DFT results

With HSE06-D3(BJ)//r2SCAN+rVV10, we obtain for the reaction O-H* + Hf(MeCp)2Me2 → O-Hf(MeCp)2Me* + CH4 (Hf(MeCp)2Me2 = dimethylbis(methylcyclopentadienyl)hafnium) at a full inhibitor layer of bis(dimethylamino)dimethylsilane (bound by SiMe2(NMe2)2 + H* → SiC4H12N* + C2H7N; 2.1 per nm²) on a-SiO2 with an OH site density of 4.1 sites/nm² (1.45 nm² supercell) (remark: not checked against measurements; one patch of a glass that a learned potential made; the slab has a lower form) an apparent activation energy relative to the separated reactants of 0.81 eV, an activation barrier from the adsorbed state of 1.77 eV, a change in transition-state energy due to the inhibitor (inhibited − uninhibited, most favorable site on each) of 1.39 eV, a reaction energy with the products still adsorbed, referenced to the separated reactants of -0.84 eV and a reaction energy to the fully separated products, referenced to the separated reactants of -0.98 eV.

With optB88-vdW//rev-vdW-DF2, we obtain for BHCl* dissociation to BH* + Cl* at the (211) surface of rhodium (remark: not checked against measurements) an energy of reaction with all species adsorbed separately of -0.69 eV.

With RPBE//PBE0-D3(BJ), we obtain for the gas-phase reaction Zr2F8 → 2 ZrF4 (remark: not checked against measurements) a ΔH_d at 298 K (dissociation) of 33.1 kJ/mol.

Calculations on w-ZnO:Mg with Mg at 25% of cation sites, located in every other (0001) cation plane (stress-free Zn36Mg12O48 supercell, coherent polarization reversal via the layered hexagonal structure) with r2SCAN+rVV10 yield a saddle-point volume per cation site of 22.51 Å3, an axial ratio c/a at the transition state of 1.324 and a computed band-gap energy (at the transition state) of 1.83 eV.

Calculations on the reaction Zr(NMe2)4 → C8H23N4Zr* + H* (by C-H scission; Zr(NMe2)4 = tetrakis(dimethylamido)zirconium) at a full inhibitor layer of (dimethylamino)trimethylsilane (bound by SiMe3(NMe2) → SiC5H14N* + ½ H2; 2.0 per nm²), less one molecule per cell, on bare W(110) (1.48 nm² cell, gas at 10 Pa) with transition-state theory on r2SCAN+rVV10 (remark: not checked against measurements; other bonds change too; with estimated vibrations) yield an Arrhenius activation energy of the surface reaction starting from the adsorbed state at 250 °C of 0.49 eV, a log₁₀ of the Arrhenius prefactor for the surface reaction starting from the adsorbed state, in s⁻¹, at 250 °C of 13.1, a log10[k(250 °C)/s⁻¹] for the adsorbed precursor state reacting of 8.3, a log10(k_−1/s⁻¹) for the reverse step at 250 °C of 0.1 and a log10 of the reactive uptake coefficient at 250 °C of 0.0.

Calculations on an In atom (bonded to 6 O; 3.08 Å from the defect) at an O vacancy holding one H (charge +1; as H on metal; the missing O was bonded to 1 In and 2 Ga; nearest metals Ga at 2.1 Å, Ga at 2.5 Å, In at 3.1 Å, Ga at 3.2 Å and Ga at 3.6 Å) in amorphous In-Ga oxide (In:Ga = 2:1) with r2SCAN (remark: such values missed their lab check, which had only other elements; a learned potential made the glass) yield a quadrupole coupling constant C_Q of ¹¹⁵In of 271 MHz and an EFG asymmetry parameter η of 0.37.

With transition-state theory on rev-vdW-DF2//r2SCAN+rVV10 (no better than guessing on published processes), we obtain for the initial uptake of bis(2,4-dimethylpentadienyl)ruthenium with no inhibitor on clean (0001) surface of ruthenium versus AlN(0001) with 3/4 ML of NH2 and 1/4 ML of NH3 bound atop the surface Al atoms (partial pressure of the precursor: 10 Pa) (remark: this method missed its lab check on sticking probabilities; first steps on ideal surfaces, not a film's selectivity; this approach missed its lab check on selectivity; uptake on AlN is rough; uptake on Ru(0001) may be too high) a log10 of the ratio of the uptake rate on Ru(0001) to that on AlN at 150 °C of 29.5, a log10 of the ratio of the uptake rate on Ru(0001) to that on AlN at 250 °C of 24.8 and a log10 of the ratio of the uptake rate on Ru(0001) to that on AlN at 350 °C of 21.5.

Calculations on an N vacancy near the interface of SiO2 on the polar faces of GaN (GaN side of interface 1, the Ga-face (0001) of GaN facing SiO2, 1.3 Å in, 4 Ga neighbours) with TASK (remark: one site in one model; the defect moves or rebonds away from this site; includes a wider rearrangement of the stack; the same calculation in HSE06 missed its lab check) yield an effective electron correlation energy, U_eff, of the defect in charge state 0 of 0.65 eV, an effective electron correlation energy, U_eff, of the defect in charge state -1 of 0.96 eV and an effective electron correlation energy, U_eff, of the defect in charge state -2 of 0.03 eV.

With PBEsol on HSE06 geometries, we obtain for B on Si's site next to P on Si's site in β-Si3N4 (space group P63/m) (charge +1, spin 1/2, about C1 symmetry, nucleus: B with 4 N at 1.56 to 1.71 Å, part of the defect, 1.71 Å from the atom with the most spin) (remark: the sign means little, as η is near 1) a boron-11 quadrupole coupling constant (QCC) of -0.86 MHz.

With r2SCAN+rVV10, we obtain for one CH4 molecule in hydrogenated amorphous silicon carbide (a-SiC:H, 42 at.% H, Si40C44H60 cell) (most stable site in a single supercell, center 1.65 Å from the nearest unperturbed host atom, shortest guest–host distance d(H–H) = 1.92 Å, static) (remark: the glass is a bond-switching model) a 13th highest harmonic frequency of the guest (host atoms fixed) of 250 cm⁻¹, a 14th highest harmonic frequency of the guest (host atoms fixed) of 210 cm⁻¹ and a 15th highest harmonic frequency of the guest (host atoms fixed) of 200 cm⁻¹.

Calculations on the gas-phase reaction WH6 + NH3 → WH5(NH2) + H2 with transition-state theory on r2SCAN-D4//PBE0-D3(BJ) (remark: not checked against measurements; the reactants first form a complex; the barrier from the reactants' complex may be much higher) yield a log10 of the reaction frequency per molecule (s⁻¹) in 100 Pa of co-reactant at 200 °C of 4.5, a log10 of the reaction frequency per molecule (s⁻¹) in 100 Pa of co-reactant at 300 °C of 4.3 and a log10 of the reaction frequency per molecule (s⁻¹) in 100 Pa of co-reactant at 400 °C of 4.1.

With r2SCAN+rVV10, we obtain for hydroxylated m-HfO2(-111) with singly coordinated and bridging OH at 2.3 and 2.3 per nm² respectively, after HF adsorption of 1.5 per nm² (1.31 nm² surface cell) a broken back-bond count per simulation cell of 0.0.

With RPBE//rev-vdW-DF2, we obtain for Mo(NH)(CO)3* dissociation to MoN(CO)3* and H* on the Mo/N termination of β-Mo2N(001) (remark: this method puts whole depositions too far uphill) an energy of reaction with all species adsorbed separately of 0.36 eV.

Calculations on gaseous OsBr4 (name: osmium tetrabromide) with ωB97M-V//ωB97X-D3(BJ) (remark: a ground state's spin is unsure) yield an energy change of the cation on relaxation from the neutral geometry of -0.08 eV and an energy of the optimised anion relative to the vertically formed anion of -1.36 eV.

Calculations on an N atom (bonded to 2 C and Sn, and to Ru of the surface; one of 2 alike) of intact adsorbed Sn(NMe2)4 on Ru(0001), with a quarter layer of O in hcp hollows (2×2) (coverage 0.99 per nm²) with r2SCAN+rVV10 (remark: at best metastable, as a reacted form is lower; a bond of the surface opens) yield a N–C bond length of 1.46 Å, a N–Sn bond length of 2.32 Å, a N(adsorbate)-Ru(surface) bond distance of 2.23 Å and a vertical distance above the highest heavy atom of the adsorbate-free surface of 1.2 Å.

With ωB97M-V//ωB97X-D3(BJ), we obtain for the gas-phase dissociation La(iPr-fmd)2⁻ → La(iPr-fmd) + iPr-fmd⁻ (iPr-fmd: N,N'-diisopropylformamidinato) (remark: not checked against measurements; a ground state's spin is unsure) a D(0 K) of 2.88 eV.